silica (SiO2) (C2/c, No. 15) | HSE06@PBE | theoretical energy gap 7.4 eV; vs expt.: SiO2 (phase not stated): band gap 8.6 eV